{"compound": "diamond cubic Si", "space_group": "Fd-3m, no. 227", "system": "Zr_i defect, charge +2, spin 1, about C3v symmetry, nucleus: Si with 4 Si at 2.32 to 2.46 Å and 1 Zr at 2.57 Å, 2.57 Å from the atom with the most spin", "method": "HSE06", "remark": "the isotropic part lacks core polarization", "isotropic ²⁹Si hyperfine coupling a [MHz]": 4.81, "axial ²⁹Si hyperfine coupling b (A∥ = a + 2b) [MHz]": 1.07}
{"compound": "4H-SiC", "space_group": "P63mc", "system": "B on C's site next to N on C's site, 4H polytype, charge +1, spin 1/2, on the hexagonal site of C and the quasi-cubic site of C, about C1 symmetry, nucleus: Si with 3 C at 1.89 to 1.90 Å and 1 B at 1.92 Å, 1.92 Å from the atom with the most spin", "method": "PBEsol on HSE06 geometries", "remark": "the isotropic part lacks core polarization", "isotropic ²⁹Si hyperfine coupling a [MHz]": 12.5, "axial ²⁹Si hyperfine coupling b (A∥ = a + 2b) [MHz]": 0.30}
{"compound": "β-Si3N4", "space_group": "P63/m, no. 176", "system": "Ti_Si–V_N complex, charge -3, spin 1, on the N site with 3 Si at a mean 1.74 Å, about Cs symmetry, nucleus: Si with 4 N at 1.67 to 1.74 Å, 4.96 Å from the atom with the most spin, mean of 2 alike", "method": "r²SCAN on HSE06 geometries", "remark": "the ground state is unsure; the isotropic part lacks core polarization", "isotropic ²⁹Si hyperfine coupling a [MHz]": -10.8, "axial ²⁹Si hyperfine coupling b (A∥ = a + 2b) [MHz]": -0.62}